First-principles data

formula  symmetry  theory  result
HfNiIrIn  F-43m  r2SCAN  shortest Hf–Ir distance 2.76 Å; shortest Hf–Ni distance 2.76 Å; shortest Ni–In distance 2.76 Å
Zr2NiC  Cmcm  r2SCAN  shortest Zr–C distance 2.27 Å; shortest Ni–Ni distance 2.41 Å
Y2In3Sn  Pmm2  r2SCAN  shortest In–In distance 2.86 Å; shortest In–Sn distance 2.90 Å; shortest Y–In distance 3.34 Å
Li3CoH6  C2/m  r2SCAN  shortest Co–H distance 1.52 Å; shortest Li–H distance 1.83 Å
Au2ZnBi  P2_1/m  r2SCAN  shortest Au–Zn distance 2.63 Å; shortest Au–Bi distance 2.89 Å
SrAsO3  P1  r2SCAN  shortest As–O distance 1.67 Å; shortest Sr–O distance 2.46 Å
CaPdAgSn  F-43m  r2SCAN  shortest Ag–Sn distance 2.97 Å; shortest Ca–Pd distance 2.97 Å; shortest Pd–Sn distance 2.97 Å
Li3HoSb2  P-3m1  r2SCAN  shortest Li–Sb distance 2.72 Å; shortest Li–Li distance 2.81 Å; shortest Ho–Sb distance 3.15 Å
Cu7Ag2  I4/mmm  r2SCAN  shortest Cu–Cu distance 2.47 Å; shortest Cu–Ag distance 2.71 Å
Cs2RbCu2Br6  P-1  r²SCAN+U+rVV10  shortest Cu–Br distance 2.38 Å; shortest Rb–Br distance 3.31 Å; shortest Cs–Br distance 3.58 Å
Sr3Rh7Zn2  R-3m  r2SCAN  shortest Rh–Zn distance 2.57 Å; shortest Rh–Rh distance 2.68 Å; shortest Sr–Rh distance 3.11 Å; shortest Sr–Zn distance 3.15 Å
L12 Cu3Al  Pm-3m  r2SCAN  shortest Cu–Al distance 2.57 Å; shortest Cu–Cu distance 2.57 Å
La8As3PSe4  R-3m  r²SCAN+rVV10  shortest La–P distance 2.99 Å; shortest La–As distance 3.02 Å; shortest La–Se distance 3.09 Å
AuGe  Fddd  r2SCAN  shortest Au–Ge distance 2.63 Å
Mg5PtAu4  P4/mmm  r2SCAN  shortest Mg–Pt distance 2.74 Å; shortest Mg–Au distance 2.83 Å
Ti4BC2  Cmcm  r2SCAN  shortest Ti–C distance 2.09 Å; shortest Ti–B distance 2.24 Å
MgNi6Zn5  Immm  r2SCAN  shortest Ni–Zn distance 2.45 Å; shortest Mg–Ni distance 2.55 Å
Sr2Mn(OH)6  P2_1/c  r²SCAN+U  shortest O–H distance 0.97 Å; shortest Mn–O distance 2.12 Å; shortest Sr–O distance 2.52 Å
K2Na3GaBr6  C2/m  r²SCAN+rVV10  shortest Na–Br distance 2.96 Å; shortest Ga–Br distance 3.16 Å; shortest K–Br distance 3.19 Å
RbAg3Ca4F12  Im-3  r2SCAN  shortest Ca–F distance 2.25 Å; shortest Ag–F distance 2.38 Å; shortest Rb–F distance 3.01 Å
Zr3FeZn2  Cmmm  r2SCAN  shortest Zr–Fe distance 2.77 Å; shortest Zr–Zn distance 2.83 Å
K5IO6  C2/m  r2SCAN  shortest I–O distance 1.90 Å; shortest K–O distance 2.62 Å
Li2CaNiF6  R3  r²SCAN+U  shortest Li–F distance 1.90 Å; shortest Ni–F distance 2.01 Å; shortest Ca–F distance 2.21 Å
CsNa2Hg2F7  I4/mmm  r2SCAN  shortest Hg–F distance 2.26 Å; shortest Na–F distance 2.31 Å; shortest Cs–F distance 3.25 Å